Calculated properties

## GaN, silicon–hydrogen defect pair (Si_Ga–H_i), spin state with total moment 1 μB for defect charge +1 and 0 μB for defect charge 0
HISS + one-dimensional multiphonon theory with HSE06 coupling results
remark: one charge is never the lowest (negative U); the pair isn't bound at some charges; such values missed their lab check badly, and real capture can be far faster
σn (direct multiphonon, 300 K, q = +1): 6.3e-15 cm²
direct multiphonon-emission cross section for valence-band hole capture at 300 K, q = 0: 2e-15 cm²